{"formula": "α-quartz SiO2(10-10) hydroxylated with 7.6 vicinal silanols per square nanometre", "case": "reaction O-H* + AlMe3 → O-AlMe2* + CH4 (first ligand exchange), in-plane supercell area 1.31 nm²", "xc": "HSE06-D3(BJ)//r2SCAN+rVV10", "remark": "r2SCAN+rVV10 missed its lab check on barriers", "activation energy with respect to the adsorbed reactant [eV]": 0.51, "transition-state energy relative to the separated reactants [eV]": -0.63, "energy barrier of the reverse surface reaction, from adsorbed products [eV]": 2.26}
{"formula": "Ge(111), with one H on each top Ge atom", "case": "etch step (*Ge)3GeCl + H2O(g) → (*Ge)2GeCl(OH) + *GeH (H2O breaking the Ge-Ge back bond), 1.25 nm² cell", "xc": "RPBE//r2SCAN+rVV10", "remark": "r2SCAN+rVV10 missed its lab check on barriers", "reaction barrier with respect to the adsorbed reactant [eV]": 2.49, "transition-state energy relative to the separated reactants [eV]": 2.47, "reverse barrier [eV]": 1.15}
{"formula": "Si0.5Ge0.5(100), with OH on each dimer's Si and H on its Ge, on alternate sides of the row", "case": "reaction O-H* + TiCl4 → O-TiCl3* + HCl (first ligand exchange), in-plane supercell area 1.22 nm²", "xc": "RPBE//r2SCAN+rVV10", "remark": "r2SCAN+rVV10 missed its lab check on barriers; one random arrangement of the alloy", "activation energy with respect to the adsorbed reactant [eV]": 0.45, "transition-state energy relative to the separated reactants [eV]": 0.79, "energy barrier of the reverse surface reaction, from adsorbed products [eV]": 0.41, "maximum uphill energy along the full pathway through desorption, from any state to any later one [eV]": 0.79}
{"formula": "β-Si3N4(0001) with 6.0 NH2 and 6.0 NH per nm²", "case": "reaction N-Ti(NH2)(NMe2)2* + NH3 → N-Ti(NH2)2(NMe2)* + HNMe2 (co-reactant's ligand exchange; following N-H* + Ti(NMe2)4 → N-Ti(NMe2)3* + HNMe2 and then N-Ti(NMe2)3* + NH3 → N-Ti(NH2)(NMe2)2* + HNMe2; the grafted Ti is bonded to one NH of the surface), 1.50 nm² cell", "xc": "HSE06-D3(BJ)//r2SCAN+rVV10 with a ωB97M-V cluster correction", "remark": "r2SCAN+rVV10 missed its lab check on barriers", "ΔE‡ relative to the adsorbed reactants [eV]": 1.08, "transition-state energy relative to the separated reactants [eV]": 0.75, "reverse energy barrier from the product state before desorption [eV]": 0.45, "maximum rise in energy from any state to a later one on the full reaction and desorption profile [eV]": 1.08}
{"formula": "InN(10-10) clean surface", "case": "reaction N2H4(g) → N2H3* + H* (dissociative adsorption; N2H3 goes to the In atom and H to the N atom) at two top atoms that face each other across a trough (bare In and bare N), in-plane supercell area 1.61 nm²", "xc": "rev-vdW-DF2//r2SCAN+rVV10", "remark": "r2SCAN+rVV10 missed its lab check on barriers", "activation energy with respect to the adsorbed reactant [eV]": 0.12, "transition-state energy relative to the separated reactants [eV]": -1.62, "reverse barrier [eV]": 0.57}
{"formula": "α-AlF3(11-20)", "case": "ligand transfer F* + Hhfac → hfac* + HF, which hands hfac to a top Al atom (originally bonded to 5 F), 1.39 nm² slab cell", "xc": "RPBE//r2SCAN+rVV10", "remark": "r2SCAN+rVV10 missed its lab check on barriers", "reaction barrier with respect to the adsorbed reactant [eV]": 1.25, "transition-state energy relative to the separated reactants [eV]": 0.97, "transition-state energy relative to the adsorbed products [eV]": 0.37}
{"formula": "clean Co(0001)", "case": "etch step CH3Cl(g) → CH3 (on 3 Co) + Cl (on 3 Co) (CH3Cl breaking its C-Cl bond), 0.84 nm² slab cell", "xc": "r2SCAN+rVV10", "remark": "not checked against measurements; a higher saddle may lie on the way; the saddle covers only a later part of the step; the saddle may be that of another motion", "activation energy from the initial state [eV]": 0.29, "transition-state energy relative to the separated reactants [eV]": -2.24}
{"formula": "bare (10-10) face of AlN", "case": "reaction NH2N(CH3)2(g) → NH2* + N(CH3)2* (dissociative adsorption; NH2 goes to the N atom and N(CH3)2 to the Al atom) at two top atoms that face each other across a trough (bare Al and bare N), A_cell = 1.23 nm²", "xc": "rev-vdW-DF2//r2SCAN+rVV10", "remark": "r2SCAN+rVV10 missed its lab check on barriers", "ΔE‡ relative to the adsorbed reactants [eV]": 2.40, "transition-state energy relative to the separated reactants [eV]": -0.26, "reverse barrier [eV]": 0.77}
{"formula": "(0001) LaF3", "case": "ligand transfer F* + SnCl4 → Cl* + SnFCl3, which hands Cl to a top La atom (originally bonded to 9 F), 1.33 nm² slab cell", "xc": "rev-vdW-DF2//r2SCAN+rVV10", "remark": "r2SCAN+rVV10 missed its lab check on barriers; a lower path may exist", "reaction barrier with respect to the adsorbed reactant [eV]": 1.04, "transition-state energy relative to the separated reactants [eV]": 0.09, "transition-state energy relative to the adsorbed products [eV]": 0.79, "effective activation energy Ea,eff (largest uphill climb from any state to a later one, desorption included) [eV]": 1.18}
{"formula": "H-terminated Si(100)-(2×1) (one H per dimer atom)", "case": "etch step Br2(g) → Br (on a further Si) + Br (on a further Si), with the surface's Si-Si parted, and Si-H formed (the first reaction of Br2 near the Si-Si back bond of (*Si)SiBr3; once the site has reacted with 2 HBr), A_cell = 1.18 nm²", "xc": "rev-vdW-DF2//r2SCAN+rVV10", "remark": "r2SCAN+rVV10 missed its lab check on barriers; another bond may react more easily", "reaction barrier measured from the adsorbed initial state [eV]": 0.94, "transition-state energy relative to the separated reactants [eV]": 0.53, "reverse barrier [eV]": 1.28, "overall forward barrier (maximum energy rise between any two states in reaction order) [eV]": 0.94}
{"formula": "amorphous GeSe2 network", "case": "reaction Se-Se + H2S → Se-SH + H-Se of one molecule with one Se-Se bond, at one 2.34 Å bond picked for a low transition state and for a low product, with the attacked Se bonded to 1 Se and 1 Ge, and the leaving Se to 1 Se and 1 Ge at an angle of 101° to the bond", "xc": "rev-vdW-DF2 on r2SCAN+rVV10 geometries", "remark": "barely checked against measurements; a learned potential made the glass; other bonds change too; probably about 0.2 eV too low, to judge by coupled cluster on molecules; a higher saddle may lie on the way", "barrier height from the molecule's lowest-energy configuration adjacent to the bond [eV]": 1.09}
{"formula": "α-Al2O3(0001) bearing 15.3 bridging OH per nm² (hydroxylated)", "case": "reaction O-H* + AlH3(NMe3) → O-AlH2(NMe3)* + H2 (first ligand exchange), A_cell = 1.37 nm²", "xc": "HSE06-D3(BJ)//r2SCAN+rVV10", "remark": "r2SCAN+rVV10 missed its lab check on barriers; a higher saddle may lie on the way", "ΔE‡ relative to the adsorbed reactants [eV]": 0.77, "transition-state energy relative to the separated reactants [eV]": -0.48, "reverse energy barrier from the product state before desorption [eV]": 1.20}
{"formula": "β-phase Ga2O3(010) surface after hydroxylation, with areal densities of 5.8 nm⁻² for terminal OH and 5.8 nm⁻² for bridging OH", "case": "reaction OH* + phenol → OPh* + H2O (surface group's replacement), in-plane supercell area 1.37 nm²", "xc": "RPBE//r2SCAN+rVV10", "remark": "not checked against measurements; the barrier may be largely the molecule's release from another site", "activation energy with respect to the adsorbed reactant [eV]": 0.62, "transition-state energy relative to the separated reactants [eV]": 0.71, "energy barrier of the reverse surface reaction, from adsorbed products [eV]": 0.09, "maximum uphill energy along the full pathway through desorption, from any state to any later one [eV]": 0.71}
{"formula": "W(110) + 0.9 F nm⁻² (terrace)", "case": "etch step *WF5 + *F → WF6(g) (the W is an adatom, and takes F from the terrace), 1.13 nm² slab cell", "xc": "RPBE//r2SCAN+rVV10", "remark": "not checked against measurements; a higher saddle may lie on the way; its electronic state is in doubt; the initial surface has a lower form; the path was followed in a higher electronic state; the saddle may be that of another motion", "ΔE‡ [eV]": 1.71}
{"formula": "chlorine-passivated germanium (001) surface with 2×1 periodicity", "case": "reaction AsH3(g) + Cl* → AsH2* + HCl(g) (exchange with a surface group; the two bonds swap partners) at a surface Sn atom next to Ge, in-plane supercell area 2.56 nm²", "xc": "ωB97M-V//r2SCAN+rVV10", "remark": "not checked against measurements", "activation energy with respect to the adsorbed reactant [eV]": 0.90, "transition-state energy relative to the separated reactants [eV]": 0.64, "energy barrier of the reverse surface reaction, from adsorbed products [eV]": 0.90, "maximum uphill energy along the full pathway through desorption, from any state to any later one [eV]": 0.90}